Relaxed structures from a DFT study of CH2CHCCH adsorbed on Al-terminated Ni2Al3(10-11)

They can include metastable forms and reference structures, such as a clean host or a free molecule. Learned potentials proposed many of the starting structures, and made any amorphous part.

A slab (Al60C4H4Ni30), relaxed in rev-vdW-DF2 with the first 50 atoms held:
98
Lattice="11.7163 0 0 -5.5533 10.3166 0 0 0 25" pbc="T T F"
Al 5.361 1.13 6
Al 1.908 3.193 6
Al -1.546 5.256 6
Al 6.716 7.32 6
Al 3.262 9.383 6
Al 2.685 0.572 6.107
Al 8.154 1.882 6.054
Al -0.769 2.635 6.107
Al 4.7 3.946 6.054
Al 7.493 4.698 6.107
Al 1.246 6.009 6.054
Al 4.039 6.762 6.107
Al -2.208 8.072 6.054
Al 0.585 8.825 6.107
Al 6.055 10.136 6.054
Ni 9.837 0.777 7.418
Ni 6.383 2.841 7.418
Ni 2.929 4.904 7.418
Ni -0.524 6.967 7.418
Ni -3.978 9.031 7.418
Ni 7.162 0.221 7.528
Ni 3.708 2.284 7.528
Ni 0.254 4.348 7.528
Ni -3.2 6.411 7.528
Ni 5.063 8.474 7.528
Al 2.598 0.427 8.839
Al -0.856 2.49 8.839
Al 7.407 4.553 8.839
Al 3.953 6.617 8.839
Al 0.499 8.68 8.839
Al 5.391 1.179 8.892
Al 8.184 1.932 8.946
Al 1.937 3.243 8.892
Al 4.73 3.995 8.946
Al -1.517 5.306 8.892
Al 1.276 6.059 8.946
Al 6.746 7.369 8.892
Al -2.178 8.122 8.946
Al 3.292 9.433 8.892
Al 6.085 10.185 8.946
Ni 7.074 0.074 10.257
Ni 3.62 2.138 10.257
Ni 0.166 4.201 10.257
Ni -3.287 6.264 10.257
Ni 4.975 8.328 10.257
Ni 0.945 1.582 10.366
Ni 9.207 3.645 10.366
Ni 5.753 5.708 10.366
Ni 2.299 7.771 10.366
Ni -1.155 9.835 10.366
Al 8.091 1.795 11.639
Al 4.662 3.867 11.602
Al 1.198 5.922 11.624
Al 5.994 10.064 11.639
Al 2.608 0.446 11.72
Al -0.846 2.5 11.719
Al -1.471 5.349 11.744
Al 3.97 6.622 11.7
Al -2.253 7.992 11.67
Al 5.414 1.217 11.774
Al 1.963 3.274 11.764
Al 7.437 4.64 11.753
Al 6.756 7.431 11.757
Al 0.539 8.734 11.766
Al 3.31 9.458 11.8
Ni 6.43 2.945 13.102
Ni 9.081 3.512 13.148
Ni 0.823 1.377 13.228
Ni 2.957 4.978 13.238
Ni 5.652 5.514 13.227
Ni 2.186 7.549 13.167
Ni -1.21 9.678 13.245
Ni 9.874 0.837 13.287
Ni -0.5 7.042 13.261
Ni -3.93 9.107 13.264
Al 4.525 3.661 14.327
Al 8.088 1.792 14.434
Al -1.712 5.3 14.426
Al 1.034 5.693 14.389
Al 4.097 6.848 14.431
Al 6.83 7.186 14.44
Al 5.852 9.776 14.408
Al 2.731 0.621 14.481
Al 5.362 1.203 14.511
Al -0.769 2.734 14.452
Al 1.877 3.167 14.466
Al -2.32 7.913 14.499
Al 3.195 9.358 14.524
Al 0.563 8.707 14.609
Al 7.364 4.466 14.768
C 6.813 0.903 15.895
C 1.651 9.795 15.889
C 7.505 1.933 16.569
C 7.158 3.399 16.594
H 6.092 3.557 16.844
H 2.055 9.392 16.838
H 8.345 1.631 17.217
H 7.764 3.909 17.356

A slab (Al60C4H4Ni30), relaxed in rev-vdW-DF2 with the first 50 atoms held:
98
Lattice="11.7163 0 0 -5.5533 10.3166 0 0 0 25" pbc="T T F"
Al 5.361 1.13 6
Al 1.908 3.193 6
Al -1.546 5.256 6
Al 6.716 7.32 6
Al 3.262 9.383 6
Al 2.685 0.572 6.107
Al 8.154 1.882 6.054
Al -0.769 2.635 6.107
Al 4.7 3.946 6.054
Al 7.493 4.698 6.107
Al 1.246 6.009 6.054
Al 4.039 6.762 6.107
Al -2.208 8.072 6.054
Al 0.585 8.825 6.107
Al 6.055 10.136 6.054
Ni 9.837 0.777 7.418
Ni 6.383 2.841 7.418
Ni 2.929 4.904 7.418
Ni -0.524 6.967 7.418
Ni -3.978 9.031 7.418
Ni 7.162 0.221 7.528
Ni 3.708 2.284 7.528
Ni 0.254 4.348 7.528
Ni -3.2 6.411 7.528
Ni 5.063 8.474 7.528
Al 2.598 0.427 8.839
Al -0.856 2.49 8.839
Al 7.407 4.553 8.839
Al 3.953 6.617 8.839
Al 0.499 8.68 8.839
Al 5.391 1.179 8.892
Al 8.184 1.932 8.946
Al 1.937 3.243 8.892
Al 4.73 3.995 8.946
Al -1.517 5.306 8.892
Al 1.276 6.059 8.946
Al 6.746 7.369 8.892
Al -2.178 8.122 8.946
Al 3.292 9.433 8.892
Al 6.085 10.185 8.946
Ni 7.074 0.074 10.257
Ni 3.62 2.138 10.257
Ni 0.166 4.201 10.257
Ni -3.287 6.264 10.257
Ni 4.975 8.328 10.257
Ni 0.945 1.582 10.366
Ni 9.207 3.645 10.366
Ni 5.753 5.708 10.366
Ni 2.299 7.771 10.366
Ni -1.155 9.835 10.366
Al 8.102 1.816 11.638
Al 4.635 3.856 11.596
Al 1.197 5.929 11.646
Al 2.605 0.437 11.702
Al -0.85 2.518 11.712
Al 7.436 4.601 11.744
Al 3.96 6.677 11.748
Al 6.799 7.425 11.711
Al -2.234 7.965 11.669
Al 0.535 8.695 11.715
Al 6.004 10.05 11.652
Al 5.406 1.206 11.765
Al 1.952 3.28 11.759
Al -1.494 5.33 11.838
Al 3.305 9.493 11.752
Ni 5.596 5.523 13.064
Ni 9.902 0.865 13.243
Ni 0.824 1.405 13.194
Ni 6.415 2.864 13.234
Ni 2.939 4.972 13.247
Ni -0.456 7.064 13.233
Ni -1.237 9.655 13.179
Ni 9.053 3.498 13.275
Ni 2.237 7.553 13.27
Ni -3.904 9.098 13.253
Al 4.5 3.619 14.323
Al 7.989 1.527 14.398
Al 1.048 5.753 14.432
Al 6.614 7.336 14.355
Al 3.405 9.268 14.425
Al 2.722 0.641 14.451
Al 5.353 1.074 14.484
Al -0.769 2.703 14.477
Al 1.858 3.184 14.455
Al 7.295 4.609 14.528
Al -2.288 7.923 14.512
Al 0.672 8.873 14.465
Al 5.958 9.912 14.459
Al -1.591 5.283 14.625
Al 4.071 6.572 14.698
C -2.752 6.431 15.848
C 7.528 6.053 15.886
C 5.043 6.335 16.561
C 6.497 6.724 16.555
H 4.915 5.263 16.797
H -2.315 6.775 16.807
H 6.769 7.587 17.186
H 4.498 6.916 17.321

A slab (Al60C4H4Ni30), relaxed in rev-vdW-DF2 with the first 50 atoms held:
98
Lattice="11.7163 0 0 -5.5533 10.3166 0 0 0 25" pbc="T T F"
Al 5.361 1.13 6
Al 1.908 3.193 6
Al -1.546 5.256 6
Al 6.716 7.32 6
Al 3.262 9.383 6
Al 2.685 0.572 6.107
Al 8.154 1.882 6.054
Al -0.769 2.635 6.107
Al 4.7 3.946 6.054
Al 7.493 4.698 6.107
Al 1.246 6.009 6.054
Al 4.039 6.762 6.107
Al -2.208 8.072 6.054
Al 0.585 8.825 6.107
Al 6.055 10.136 6.054
Ni 9.837 0.777 7.418
Ni 6.383 2.841 7.418
Ni 2.929 4.904 7.418
Ni -0.524 6.967 7.418
Ni -3.978 9.031 7.418
Ni 7.162 0.221 7.528
Ni 3.708 2.284 7.528
Ni 0.254 4.348 7.528
Ni -3.2 6.411 7.528
Ni 5.063 8.474 7.528
Al 2.598 0.427 8.839
Al -0.856 2.49 8.839
Al 7.407 4.553 8.839
Al 3.953 6.617 8.839
Al 0.499 8.68 8.839
Al 5.391 1.179 8.892
Al 8.184 1.932 8.946
Al 1.937 3.243 8.892
Al 4.73 3.995 8.946
Al -1.517 5.306 8.892
Al 1.276 6.059 8.946
Al 6.746 7.369 8.892
Al -2.178 8.122 8.946
Al 3.292 9.433 8.892
Al 6.085 10.185 8.946
Ni 7.074 0.074 10.257
Ni 3.62 2.138 10.257
Ni 0.166 4.201 10.257
Ni -3.287 6.264 10.257
Ni 4.975 8.328 10.257
Ni 0.945 1.582 10.366
Ni 9.207 3.645 10.366
Ni 5.753 5.708 10.366
Ni 2.299 7.771 10.366
Ni -1.155 9.835 10.366
Al 8.104 1.82 11.649
Al 4.634 3.852 11.592
Al 2.611 0.442 11.7
Al -0.865 2.516 11.711
Al 7.441 4.597 11.74
Al 1.202 5.93 11.651
Al 6.8 7.424 11.713
Al -2.24 7.965 11.69
Al 0.532 8.683 11.714
Al 6.005 10.05 11.658
Al 5.41 1.204 11.774
Al 1.949 3.281 11.758
Al -1.482 5.337 11.802
Al 3.962 6.686 11.759
Al 3.302 9.496 11.76
Ni 5.599 5.512 13.032
Ni 0.828 1.434 13.162
Ni 2.933 4.966 13.242
Ni -0.464 7.072 13.245
Ni -3.886 9.118 13.239
Ni -1.228 9.655 13.196
Ni 9.91 0.858 13.267
Ni 6.422 2.868 13.25
Ni 9.013 3.498 13.327
Ni 2.252 7.521 13.311
Al 4.489 3.604 14.314
Al 6.562 7.409 14.322
Al 7.973 1.462 14.398
Al 1.013 5.724 14.435
Al 3.512 9.186 14.421
Al 2.715 0.648 14.456
Al 5.348 1.082 14.505
Al -0.764 2.744 14.463
Al 1.857 3.183 14.461
Al 7.243 4.686 14.543
Al -1.678 5.334 14.526
Al 0.719 8.901 14.453
Al 6.025 9.992 14.491
Al -2.265 7.988 14.607
Al 4.12 6.452 14.752
C 7.447 6.407 15.829
C -2.808 6.503 15.868
C 6.542 5.702 16.63
C 5.053 5.985 16.597
H -2.315 6.311 16.843
H 4.496 5.172 17.097
H 4.872 6.894 17.204
H 6.911 5.095 17.477

A slab (Al60C4H4Ni30), relaxed in rev-vdW-DF2 with the first 50 atoms held:
98
Lattice="11.7163 0 0 -5.5533 10.3166 0 0 0 25" pbc="T T F"
Al 5.361 1.13 6
Al 1.908 3.193 6
Al -1.546 5.256 6
Al 6.716 7.32 6
Al 3.262 9.383 6
Al 2.685 0.572 6.107
Al 8.154 1.882 6.054
Al -0.769 2.635 6.107
Al 4.7 3.946 6.054
Al 7.493 4.698 6.107
Al 1.246 6.009 6.054
Al 4.039 6.762 6.107
Al -2.208 8.072 6.054
Al 0.585 8.825 6.107
Al 6.055 10.136 6.054
Ni 9.837 0.777 7.418
Ni 6.383 2.841 7.418
Ni 2.929 4.904 7.418
Ni -0.524 6.967 7.418
Ni -3.978 9.031 7.418
Ni 7.162 0.221 7.528
Ni 3.708 2.284 7.528
Ni 0.254 4.348 7.528
Ni -3.2 6.411 7.528
Ni 5.063 8.474 7.528
Al 2.598 0.427 8.839
Al -0.856 2.49 8.839
Al 7.407 4.553 8.839
Al 3.953 6.617 8.839
Al 0.499 8.68 8.839
Al 5.391 1.179 8.892
Al 8.184 1.932 8.946
Al 1.937 3.243 8.892
Al 4.73 3.995 8.946
Al -1.517 5.306 8.892
Al 1.276 6.059 8.946
Al 6.746 7.369 8.892
Al -2.178 8.122 8.946
Al 3.292 9.433 8.892
Al 6.085 10.185 8.946
Ni 7.074 0.074 10.257
Ni 3.62 2.138 10.257
Ni 0.166 4.201 10.257
Ni -3.287 6.264 10.257
Ni 4.975 8.328 10.257
Ni 0.945 1.582 10.366
Ni 9.207 3.645 10.366
Ni 5.753 5.708 10.366
Ni 2.299 7.771 10.366
Ni -1.155 9.835 10.366
Al 4.662 3.862 11.65
Al 6.008 10.054 11.637
Al 2.615 0.446 11.691
Al 5.398 1.224 11.747
Al 8.088 1.748 11.692
Al -0.848 2.476 11.666
Al 7.412 4.575 11.694
Al 1.179 5.933 11.653
Al 3.957 6.629 11.702
Al -2.274 7.974 11.7
Al 0.512 8.702 11.742
Al 1.965 3.297 11.763
Al -1.507 5.34 11.796
Al 6.768 7.415 11.794
Al 3.336 9.461 11.763
Ni 9.102 3.454 13.06
Ni 0.863 1.415 13.162
Ni 6.465 2.862 13.223
Ni 5.654 5.555 13.228
Ni 2.192 7.6 13.187
Ni -3.925 9.165 13.229
Ni -1.242 9.658 13.203
Ni 9.863 0.875 13.29
Ni 2.999 5.004 13.29
Ni -0.534 7.027 13.309
Al 2.776 0.674 14.437
Al 5.541 1.033 14.428
Al -0.705 2.7 14.37
Al 4.577 3.618 14.397
Al 7.445 4.62 14.429
Al 1.086 5.771 14.438
Al 3.112 9.498 14.444
Al 5.877 9.861 14.398
Al 1.921 3.188 14.461
Al -1.549 5.159 14.526
Al 4.101 6.92 14.451
Al 6.758 7.337 14.52
Al -2.309 7.996 14.618
Al 0.569 8.757 14.553
Al 8.192 1.944 14.785
C 8.707 5.458 15.901
C -3.415 6.882 15.871
C 8.397 2.974 16.613
C 8.025 4.43 16.581
H -3.822 7.297 16.814
H 9.462 2.838 16.878
H 7.181 4.728 17.227
H 7.792 2.45 17.368
